Computed values

Task: estimate the r2SCAN result for BaSrPdAg (Amm2).
Answer: volume per atom 31.3 Å3/atom

Task: estimate the PBEsol0 result for Ni2As2O7 (C2/m) (at 15 GPa).
Answer: softest optical mode frequency at q = 0 (negative if unstable) -132.2 cm⁻¹

Task: estimate the MS-PBEl result for Nb2TiMo4 (R3m, rhombohedral).
Answer: N(E) within ~0.2 eV of E_F 0.774 states/eV per atom

Task: estimate the HSE06 result for magnesium orthosilicate (Mg2SiO4) (Cmc21, orthorhombic) (external pressure of 15 GPa).
Answer: calculated lowest direct band-gap energy E_dir 7.581 eV
When Mg2SiO4 (forsterite, Pnma) at ambient pressure is measured, the band gap is 8.7 eV (300 K, normal-incidence specular reflectance).